First-principles data

Formula & Symmetry & Method & Remark & net magnetic moment μ [μB/atom] \\
\hline
Rb2OsRe2O12 & I41/a & DFT (r2SCAN) & - & 0.00 \\
cubic PrAg2Zn intermetallic & Fm-3m & DFT (r2SCAN) & 4f moments left out & 0.00 \\
tetragonal Cd2Cs3I2Br5 & I4/mmm & DFT-PBEsol & - & 0.00 \\
cubic PtZnSn intermetallic & F-43m & DFT-PBE & - & 0.00 \\
trigonal TiSrTeO6 & P312 & DFT (r2SCAN) & - & 0.00 \\
monoclinic potassium tetratungstate & C2 & DFT (r2SCAN) & - & 0.00 \\
monoclinic ZnCdGe2O6 & P2_1/c & DFT (r2SCAN) & - & 0.00 \\
cubic sodium zirconium manganese hydride NaZrMnH6 & F-43m & DFT (r2SCAN) & - & 0.00 \\